We ran r2SCAN+U on Co2(PO4)Cl (C2/c) and found that its ΔH<sub>f</sub> is -1.86 eV per atom.